potassium bisulfide (KHS) in P2₁/m by HSE06 -> calculated electronic band gap 4.4 eV